According to r²SCAN, against HSE06's band edges, a V_{O} center in double perovskite Ba₂MgWO₆ in Fm3̄m has a position of the defect's donor level below E_CBM of 0.30 eV and a depth ΔE of the deepest defect level from the closer of Ec and Ev of 1.03 eV.